LDA gives Nb1 Se12 Y6 (R-3) a density of states within about 0.4 eV of the Fermi level of 0.492 states/eV per atom.
optB86b-vdW gives Ru3 Ta8 Zn1 (P4/mmm) a density of states within about 0.4 eV of the Fermi level of 0.746 states/eV per atom.
PBEsol gives Ba3 O9 Ru2 Sc1 (P-3m1) a density of states within about 0.4 eV of the Fermi level of 0.527 states/eV per atom and a largest spin moment on one atom of 1.041 μB.
vdW-DF-cx gives Mn3 Pd7 (C2/m) (nonmagnetic calculation) a density of states within about 0.4 eV of the Fermi level of 1.687 states/eV per atom.
PBEsol predicts that Co3 Ni5 Sn4 (P3m1) has a density of states within about 0.4 eV of the Fermi level of 0.912 states/eV per atom, a spin polarisation near the Fermi level of -14.93 % and a largest spin moment on one atom of 0.611 μB.
PBEsol predicts that As4 Mo1 Nb1 (P2/m) (+0.75% shear, axes [010] and [001]) has a density of states within about 0.4 eV of the Fermi level of 0.360 states/eV per atom, an energy relative to the unstrained cell of 0.359 meV/atom and a shear stress of 0.895 GPa.
r2SCAN gives Ir10 Nb1 Zr1 (C2/m) a density of states within about 0.4 eV of the Fermi level of 0.718 states/eV per atom, a shear modulus (Hill average) of 193.5 GPa, a Young's modulus (Hill average) of 484.3 GPa, a Poisson's ratio (Hill average) of 0.252, a longitudinal speed of sound in a polycrystal of 5.455 km/s and a transverse speed of sound in a polycrystal of 3.143 km/s.
BEEF-vdW predicts that Co1 Ni9 Pd2 (P4/mmm) has a density of states within about 0.4 eV of the Fermi level of 1.401 states/eV per atom, a spin polarisation near the Fermi level of -69.86 % and a largest spin moment on one atom of 1.824 μB.
LDA predicts that C14 TiCr<sub>2</sub> (P6<sub>3</sub>/mmc) has a density of states within about 0.4 eV of the Fermi level of 0.812 states/eV per atom.
r2SCAN predicts that Ni6HfGe4 (P-6m2) has a density of states within about 0.4 eV of the Fermi level of 0.478 states/eV per atom, a shear modulus (Hill average) of 61.87 GPa, a Young's modulus (Hill average) of 166.6 GPa, an elastic constant C11 of 248.2 GPa, an elastic constant C12 of 148.7 GPa and an elastic constant C13 of 141.7 GPa.
vdW-DF3-opt1 gives Ti3TaMn4 (Pmmm) a density of states within about 0.4 eV of the Fermi level of 1.084 states/eV per atom.
r2SCAN+rVV10 predicts that Pd1 Pt1 Ru6 Si4 (Pm) has a density of states within about 0.4 eV of the Fermi level of 0.689 states/eV per atom.
PBEsol predicts that Ag2 Al2 Ni1 Rh1 Ti2 (Fmm2) has a density of states within about 0.4 eV of the Fermi level of 0.653 states/eV per atom and an energy relative to the P-4m2 order of 55.78 meV/atom.
r2SCAN predicts that Ba4 I2 S1 Te1 (Cmmm) has a density of states within about 0.4 eV of the Fermi level of 0.413 states/eV per atom and an energy relative to the P2/m order of 43.45 meV/atom.
HSE06 predicts that HfZr3Pb2As2 (P3m1) has a density of states within about 0.4 eV of the Fermi level of 0.595 states/eV per atom.
MGGAC gives HfW4Se10 (P-3m1) a density of states within about 0.4 eV of the Fermi level of 0.426 states/eV per atom.
HSE12 predicts that B1 C3 Co8 (C2/m) (ferromagnetic order) has a density of states within about 0.4 eV of the Fermi level of 0.125 states/eV per atom, a spin polarisation near the Fermi level of -3.17 % and a largest spin moment on one atom of 1.379 μB.
PBEsol predicts that Li3 Mg1 Pd4 Zn4 (Cm) has a density of states within about 0.4 eV of the Fermi level of 0.261 states/eV per atom.
PBEsol predicts that As2 Cd1 Ge1 (Amm2) (with the lattice vectors of CdSiAs<sub>2</sub>) has a density of states within about 0.4 eV of the Fermi level of 0.264 states/eV per atom.
PBEsol predicts that Co1 Ir2 Ni3 Pd2 Si4 (Fmm2) (+0.75% shear, axes [010] and [100]) has a density of states within about 0.4 eV of the Fermi level of 0.535 states/eV per atom, an energy relative to the unstrained cell of 0.246 meV/atom and a shear stress of 0.863 GPa.
SCAN+rVV10 predicts that Gd1 Ge1 Si1 Zn2 (P4/nmm) has a density of states within about 0.4 eV of the Fermi level of 0.325 states/eV per atom, a spin polarisation near the Fermi level of -9.35 % and a largest spin moment on one atom of 6.915 μB.
PBEsol predicts that Lu3 Si1 (Pm-3m) has a density of states within about 0.4 eV of the Fermi level of 0.943 states/eV per atom.
LDA gives Cu2 P4 Si1 Sn1 (Aem2) a density of states within about 0.4 eV of the Fermi level of 0.395 states/eV per atom.
HSE06 gives Au6 Bi3 Sb1 Sn2 (Amm2) a density of states within about 0.4 eV of the Fermi level of 0.355 states/eV per atom.